Computed values

* CCHCHCHC(C)CHC on the (10$\bar{1}$1) surface of ruthenium: rev-vdW-DF2 (remark: this method missed its lab check) formation energy referenced to gas-phase CH$_4$ and H$_2$ 6.57 eV
* CH3CH2CH2C adsorbed on Ni/Si-terminated NiSi(010) (axes b < a < c): RPBE//rev-vdW-DF2 (remark: the same calculation in rev-vdW-DF2 missed its lab check) formation energy referenced to gas-phase CH$_4$ and H$_2$ 3.71 eV
* N/Ti-terminated TiN(100) with adsorbed Ti(HCl)(NH$_2$): RPBE//rev-vdW-DF2 (remark: the same calculation in rev-vdW-DF2 missed its lab check; some starts fell apart, so it may be short-lived) E$_{form}$ using solid Ti and HCl, NH$_3$ and H$_2$ gases as references 0.78 eV
* nitrogen-on-oxygen substitutional defect in amorphous indium-gallium-zinc oxide (In:Ga:Zn molar ratio of 10:1:1), at an O site originally bonded to In at 2.08 Å, Zn at 2.09 Å, In at 2.11 Å, In at 2.52 Å, Fermi level at the conduction band minimum, against ½N2 and ½O2: DD-PBE0 (remark: a learned potential made the glass; not checked against measurements, and a related check on crystals missed; a single hole may be bound too weakly; one site in one model; may include the glass's own relaxation) formation energy of the defect in the 0 charge state 4.94 eV
* CH$_3$N(C)CHCH(O)N(CH)CH$_3$ on the (0001) surface of cobalt: r²SCAN+rVV10//rev-vdW-DF2 (remark: the same calculation in rev-vdW-DF2 missed its lab check; its magnetic state may differ from rev-vdW-DF2's) ΔE$_f$ [CH$_4$(g)/NH$_3$(g)/H$_2$O(g)/H$_2$(g) reference] 8.72 eV
* cyclo[CH(Si)CHCHCHCH] adsorbed on Mo/Si-terminated tetragonal MoSi2(110): rev-vdW-DF2 (remark: this method missed its lab check) formation energy relative to SiH$_4$(g), CH$_4$(g) and H$_2$(g) 4.66 eV
* Mo(N(CH3)2) adsorbed on Mo(321): rev-vdW-DF2 (remark: this method missed its lab check) E$_{form}$ using solid Mo and CH$_4$, NH$_3$ and H$_2$ gases as references 0.92 eV
* amorphous InGaZnO$_4$ (quenching rate = 270 K/ps) with one O atom replaced by N, at an O site originally bonded to Ga at 1.87 Å, Ga at 1.92 Å, In at 2.18 Å, Zn at 2.22 Å, Fermi level at the conduction band minimum, against ½N2 and ½O2: HISS (remark: a learned potential made the glass; not checked against measurements, and a related check on crystals missed; one site in one model; may include the glass's own relaxation) formation energy of the defect in the +1 charge state 6.29 eV, formation energy of the defect in the -1 charge state 3.65 eV
* H interstitial near the Ge(001) interface with GeO$_2$, 6.3 Å into the Ge from interface 1, bonded to 2 Ge at charge +1, bonded to 1 Ge at charge -1, Fermi level at the VBM of Ge, against H2 molecules: hybrid DFT (HSE06) (remark: one site in one model; not checked against measurements) formation energy, charge state +1 1.27 eV, formation energy, charge state 0 1.79 eV
* CCHCHCC on the (111) surface of copper: rev-vdW-DF2 (remark: this method missed its lab check) formation energy referenced to gas-phase CH$_4$ and H$_2$ 8.42 eV
* F-doped amorphous Ga-Zn-O (one F_O, Ga:Zn = 1:1), at an O site originally bonded to Ga at 1.89 Å, Zn at 1.94 Å, Zn at 1.97 Å, Zn at 2.05 Å, Fermi level at the conduction band minimum, against ½F2 and ½O2: HISS (remark: a learned potential made the glass; not checked against measurements; one site in one model; includes a lasting rearrangement of the glass) formation energy of the defect in the +1 charge state 0.65 eV, formation energy of the defect in the -1 charge state -0.33 eV
* O vacancy near the interface of SiO$_2$ on polar GaN surfaces, 0.7 Å into the amorphous SiO2 from interface 1, the Ga face, (0001), of GaN against SiO2, at a site bonded to 2 Ga + 1 Si, Fermi level at the VBM of GaN, against O2 molecules: HISS (remark: one site in one model; includes a wider rearrangement of the stack; not checked against measurements) formation energy, charge state -2 13.18 eV
* CHF$_2$ on the (111) surface of rhodium: RPBE//rev-vdW-DF2 (remark: the same calculation in rev-vdW-DF2 missed its lab check) formation energy relative to HF(g), CH$_4$(g) and H$_2$(g) 2.49 eV
* CH3CHC adsorbed on Si/Ti-terminated C54-TiSi2(131) (axes a < b < c): RPBE//rev-vdW-DF2 (remark: the same calculation in rev-vdW-DF2 missed its lab check) formation energy referenced to gas-phase CH$_4$ and H$_2$ 3.17 eV
* single F-for-O substitution in amorphous-phase Ga$_2$O$_3$, at an O site originally bonded to Ga at 1.83 Å, Ga at 1.91 Å, Ga at 1.92 Å, Fermi level at the conduction band minimum, against ½F2 and ½O2: HSE06 (relaxed in HSE06) (remark: a learned potential made the glass; not checked against measurements; one site in one model; the ion has left its site, so it's more like an interstitial near a neutral vacancy) formation energy of the defect in the -1 charge state 0.55 eV
* CH$_2$CCHC on the (111) surface of iridium: r²SCAN+rVV10//rev-vdW-DF2 (remark: the same calculation in rev-vdW-DF2 missed its lab check) formation energy referenced to gas-phase CH$_4$ and H$_2$ 3.83 eV
* chlorine interstitial (Cl_i) in a-In-Ga-Zn-O with In:Ga:Zn = 1:4:1, at a site where it rests at charge -1 as a chloride ion, with Cl bonded to Zn at 2.46 Å, In at 2.79 Å, In at 2.89 Å, Fermi level at the conduction band minimum, against ½Cl2: hybrid DFT (HSE06) (remark: a learned potential made the glass; not checked against measurements; one site in one model; includes a lasting rearrangement of the glass) formation energy of the defect in the -1 charge state -0.49 eV
* CH$_3$NC* on Al-terminated RuAl(100): optB88-vdW//rev-vdW-DF2 (remark: the same calculation in rev-vdW-DF2 missed its lab check) formation energy relative to CH$_4$(g), NH$_3$(g) and H$_2$(g) 2.60 eV
* adsorbed SiFI2 on the Si-terminated (011) surface of MnP-type RhSi (axis convention b < a < c): r²SCAN+rVV10//rev-vdW-DF2 (remark: the same calculation in rev-vdW-DF2 missed its lab check; some starts fell apart, so it may be short-lived) ΔE$_f$ [HF(g)/SiH$_4$(g)/HI(g)/H$_2$(g) reference] -4.41 eV
* adsorbed cyclic C(CH)CCHCHCH on the Al$_3$Sc(111) surface exposing both Al and Sc: rev-vdW-DF2 (remark: this method missed its lab check) formation energy referenced to gas-phase CH$_4$ and H$_2$ 6.39 eV
* CH$_2$CHC* on Si-terminated TaSi$_2$(10$\bar{1}$2): optB88-vdW//rev-vdW-DF2 (remark: the same calculation in rev-vdW-DF2 missed its lab check; the surface itself rearranges) formation energy referenced to gas-phase CH$_4$ and H$_2$ 2.58 eV
* MoCpN adsorbed on Mo/N-terminated β-Mo2N(001): r²SCAN+rVV10//rev-vdW-DF2 (remark: the same calculation in rev-vdW-DF2 missed its lab check) E$_{form}$ using solid Mo and CH$_4$, NH$_3$ and H$_2$ gases as references 5.23 eV
* SiHCl* on Si-terminated NiSi$_2$(111): r²SCAN+rVV10//rev-vdW-DF2 (remark: the same calculation in rev-vdW-DF2 missed its lab check) formation energy relative to SiH$_4$(g), HCl(g) and H$_2$(g) -1.17 eV
* RuH$_2$(PF$_3$)$_3$ on Ru/Si-terminated RuSi(110) (CsCl prototype): r²SCAN+rVV10//rev-vdW-DF2 (remark: the same calculation in rev-vdW-DF2 missed its lab check) E$_{form}$ using solid Ru and HF, PH$_3$ and H$_2$ gases as references -8.86 eV